Calculated properties

PBEsol ΔSCF on r2SCAN+rVV10 geometries predicts that a surface Al atom (bonded to 2 F and 2 O; 1.0 Å below the surface's top heavy atom) of amorphous Al$_{2}$O$_{3}$ with 7.2 F atoms/nm² (remark: its lab check passed, but had no case like this; one small patch, and a learned potential made the glass; the surface is metastable, as it has a lower form) has a XPS chemical shift of Al 2p3/2 from the substrate component of 0.01 eV.
HSE06 on r2SCAN geometries gives the I1-type BSF on (0001) in ZnO (space group P6$_{3}$mc) (ε$_{⊥}$ = +3% (tension positive), energies as enthalpies at the resulting constant normal stress, period 51 Å) (remark: not checked against measurements) a theoretical band gap reduction of 0.016 eV, a ΔE$_{VBM}$ (E$_{VBM}$ minus that of the perfect crystal) of 0.008 eV, a conduction-band-edge shift with respect to the defect-free crystal, ΔE$_{CBM}$ of -0.008 eV and a theoretical bandgap of the fault-free crystal of 2.428 eV.
optB88-vdW//rev-vdW-DF2 predicts that the reaction AlH2(Cp)* → AlH(Cp)* + H* on Al-terminated θ-CuAl2(001) (remark: the same calculation in rev-vdW-DF2 missed its lab check; the saddle is mainly another motion than the bond's breaking) has an E$_{a}$ from the adsorbed reactant of 0.68 eV and a transition-state level on the energy profile, with the gas-phase reactant as zero of -1.08 eV.
PBE0-D3(BJ) predicts that the gas-phase reaction BBr3(NCMe) → BBr3 + MeCN (NCMe: acetonitrile) has a B-N bond length to the leaving ligand in the reactant of 1.543 Å, a sum of Wiberg-Mayer bond orders to the leaving ligand of 0.78, a relaxed force constant of the bond that breaks of 232 N/m, a Bader charge of the leaving ligand in the reactant of -0.02 e and an unrelaxed electronic dissociation energy of 152 kJ mol⁻¹.
rev-vdW-DF2 predicts that SiICH3 adsorbed on Si-terminated NbSi2(10-12) (remark: some starts fell apart, so it may be short-lived) has a Bader charge on the adsorbate (net) of -0.25 e, a ΔΦ$_{ads}$ at an area of 1.53 nm² per adsorbate of -0.59 eV and a highest unscaled harmonic adsorbate frequency ω$_{max}$ of 3043 cm-1.
optB88-vdW//r2SCAN+rVV10 predicts that the reaction [C6H5S]* + HfCp(NMe2)3 → NMe2* + [C6H5S]Hf(C5H5)(NMe2)2 (HfCp(NMe2)3 = (cyclopentadienyl)tris(dimethylamido)hafnium) at a full inhibitor layer of benzenethiol (bound by PhSH → C6H5S* + ½ H2; 5.4 per nm²), less one molecule per cell, on clean copper (111) surface (1.48 nm² surface unit cell) (remark: not checked against measurements; a surface atom is drawn up, over an unknown barrier; the separated products may be too high) has an E(separated products) − E(separated reactants) of 2.52 eV.
r²SCAN predicts that an O atom (bonded to 1 In and 3 Zn at 1.88 to 2.17 Å) in InGaZnO$_{4}$ (amorphous, low density, 5.24 g/cm³) (non-defective cell, melt-quench realization 1) (remark: such values missed their lab check; a learned potential made the glass) has a C_Q (e²qQ/h) of ¹⁷O of 1.40 MHz and a quadrupolar asymmetry parameter η$_{Q}$ of 0.24.
PW6B95-D3(BJ)//ωB97X-D3(BJ) predicts that the reactant-side complex along the gas-phase abstraction path from NbF$_{5}$ + SiCl$_{3}$ to NbF$_{4}$ + SiCl$_{3}$F (spin doublet) (remark: not checked against measurements) has an enthalpy relative to the separated reactants at 298 K of -19.6 kJ mol⁻¹.
r2SCAN with spin–orbit coupling + Boltzmann transport predicts that Al$_{6}$Re (space group Cmcm) (remark: the same calculation in r2SCAN missed its lab check) has a ρ$_{a}$(373 K), phonon-limited of 103 μΩ-cm, an electron-phonon resistivity at 373 K along [010] of 55.0 μΩ-cm, a ρ$_{ph}$ along the c axis at 373 K of 59.2 μΩ-cm and a ρ$_{ph}$,avg at 373 K (average over directions) of 67.0 μΩ-cm.
G0W0 from r2SCAN + r2SCAN relaxation energies gives interstitial N in 4H-SiC (space group P63mc) (remark: a lower state may be missing; a charge may not be stable; the host's gap may be too narrow; not converged with the cell's size; not checked against measurements) a (2+/+) thermodynamic transition level above the valence band edge of 0.18 eV.
r2SCAN+rVV10 with HSE06 band edges gives an O$_\text{Se}$ center in 2H-WSe$_{2}$ (under the most favourable growth conditions for the dopant, Δμ_O = -3.22 eV and Δμ_Se = -0.92 eV relative to the elemental phases) (remark: not checked against measurements) an E$_{form}$ at the VBM (q = 0) of 0.71 eV and a defect formation energy E^f for a mid-gap Fermi level of 0.71 eV.
RPBE predicts that diffusion of Ge along the Σ9 (221)[1$\bar{1}$0] symmetric tilt grain boundary of fcc Al (remark: the same calculation in r2SCAN missed its lab check) has a relative energy of substitutional Ge, referenced to the most stable Ge state there of 0.00 eV, a ΔE(Ge_Al–V_Al) vs. the lowest-energy Ge configuration there of 0.38 eV and a ΔE of the Ge interstitial or interstitialcy vs. the most stable Ge configuration there of 0.45 eV.
HSE06 on r2SCAN geometries predicts that an O atom (bonded to 3 In and 1 Zn; 3.63 Å from the defect) at interstitial H (charge -1; as a hydroxyl; nearest metals Zn at 2.2 Å, In at 2.6 Å, Zn at 2.9 Å, In at 3.1 Å and In at 3.1 Å) in non-crystalline In-Zn oxide of metal composition In:Zn = 2:1 (remark: such values missed their lab check; a learned potential made the glass; the structure isn't a minimum in HSE06; it may ionize in a larger cell; metals trap two of the electrons, and in HSE06 such forms are almost never as stable as charge +1; includes a lasting rearrangement of the glass) has a C_Q (e²qQ/h) of ¹⁷O of 0.66 MHz.
ωB97X-D3(BJ) gives gaseous InH3(OMe2)⁺ (doublet, rearranged, cation of: (dimethyl ether)trihydridoindium) (remark: DFT may falsely share the charge between the ion's pieces) a zero-point energy of 2.797 eV.
r2SCAN+rVV10 gives a top Co atom (originally bonded to 5 O) carrying 2 HCOO (the surface has 2 H on its O atoms) on bare CoO(100) surface (surface unit cell of 1.42 nm²) (remark: a structure isn't fully relaxed) a Co Bader charge of 1.23 e, a total Bader charge of the ligands of -1.50 e, a distance the Co atom is displaced outwards of 0.83 Å, a shortest bond distance from the Co atom to the surface of 1.91 Å and a number of surface bonds retained by the Co atom of 2.
HSE06//r2SCAN+rVV10 predicts that bare bixbyite In2O3(111) (remark: a thin slab's edges, which may be those of its other face) has a VBM vs. vacuum of -7.18 eV and an E$_{CBM}$ − E$_{vac}$ of -4.79 eV.
RPBE on r2SCAN geometries predicts that an Cu atom dissolved interstitially in amorphous TaN (initially placed in the largest voids and relaxed, averaged over sites) (remark: the same calculation in r2SCAN missed its lab check; a learned potential made the glass; single hops understate the barrier to diffusion) has an energy barrier of the most facile single hop of 1.50 eV and a transition-state solution energy for the easiest hop, relative to bulk copper of 2.66 eV.
RPBE on rescaled r2SCAN geometries predicts that RuAl (space group Pm$\bar{3}$m) (remark: not checked against measurements) has an area-normalized bulk ballistic conductance G$_{bal}$/A along [001] at room temperature of 1.24 ×10¹⁵ S/m².
r2SCAN ΔSCF on r2SCAN+rVV10 geometries predicts that a Hf atom (in C6H18HfN3; bonded to 3 N, and to 2 N of the surface) of the adsorbed product of the step Hf(NMe2)4 → Hf(NMe2)3* + NMe2* on bare AlN(10$\bar{1}$0) surface (areal coverage of 1.08 per square nanometer) (remark: not checked against measurements; the product may have lower forms; less sure for a transition metal in a compound) has a Hf 4f7/2 chemical shift ΔE$_{B}$ relative to Hf with 4 N nearest neighbours in Hf(NMe2)4 vapour of 0.92 eV, an initial-state part of the Hf 4f7/2 shift (relative to Hf bonded to 4 N in gaseous Hf(NMe2)4) of 2.23 eV and a final-state (screening) part of the Hf 4f7/2 shift (relative to Hf bonded to 4 N in gaseous Hf(NMe2)4) of -1.31 eV.
LDA predicts that vacancy-compensated Al-doped Pca2₁ HfO$_{2}$, Al on 18.8% of cation sites and vacancies on 4.69% of O sites (no applied stress, random alloy modelled by one Hf$_{26}$Al$_{6}$O$_{61}$ SQS, single-domain, axis convention: 1 the longest axis, 3 parallel to P on the fluorite-referenced branch) (remark: not checked against measurements; the polar phase is strongly distorted) has a stiffness coefficient C11 of 295 GPa, a stiffness coefficient C22 of 378 GPa, a stiffness coefficient C33 of 357 GPa, a stiffness coefficient C23 of 130 GPa, a stiffness coefficient C13 of 86 GPa and a stiffness coefficient C12 of 122 GPa.
r²SCAN predicts that (111) cleavage with Si replacing Pt atoms at the fracture plane in Pt (space group Fm$\bar{3}$m) (silicon sheet concentration 3.72/nm², equivalent to 1 in every 4 primitive planar cells, neutral supercell, split at an interlayer distance of 2.27 Å and then relaxed, Si on the exposed face) (remark: a lower, probably false magnetic state was set aside) has a QTAIM atomic charge q(Si) of 1.50 e, a shortest silicon-platinum distance of 2.389 Å and a vertical position of Si with respect to the outermost host atom (positive outward) of -0.26 Å.
GGA-PBEsol predicts that w-GaN:B with B at 16.7% of cation sites (σ = 0, single SQS configuration, Ga$_{40}$B$_{8}$N$_{48}$) (remark: not checked against measurements; functionals disagree widely) has a kt2 (electromechanical coupling) of 0.3 %.
transition-state theory on ωB97M-V//r2SCAN+rVV10 gives the reaction O-H* + Ru(EtCp)2 → O-Ru(EtCp)* + EtCpH (Ru(EtCp)2 = bis(ethylcyclopentadienyl)ruthenium) at a full inhibitor layer of bis(dimethylamino)dimethylsilane (bound by SiMe2(NMe2)2 + H* → SiC4H12N* + C2H7N; 2.1 per nm²) on amorphous SiO$_{2}$ with 4.1 OH per 100 Å² of surface (lateral cell area 1.45 nm², under 10 Pa of gas) (remark: not checked against measurements; one patch of a glass that a learned potential made; the slab has a lower form; with estimated vibrations) an Arrhenius activation energy referenced to the adsorbed state at 250 °C of 3.20 eV, a log10 k$_{fwd}$ (k$_{fwd}$ in s⁻¹, adsorbed reactant) at 250 °C of -19.8, a log10 of the reverse rate constant in s⁻¹ at 250 °C of 6.6, an E$_{a}$ for desorption of the gaseous product (Arrhenius, 250 °C) of 0.52 eV, a lg(k$_{des}$/s⁻¹) for gaseous product desorption, T = 250 °C of 12.7 and a lg of the reactive collision probability at the surface at 250 °C of -30.3.
r2SCAN+rVV10 gives a freestanding (101)-oriented ZrO$_{2}$ thin film 7 cation layers thick, cut from the ferroelectric orthorhombic Pca2_1 phase (c as the polar axis, unpassivated) (remark: not checked against measurements; it may have no barrier to the lower form; only metastable) a layer-averaged cation Bader charge (cation layer 7, numbered from the positive face of the polarisation) of 2.60 e.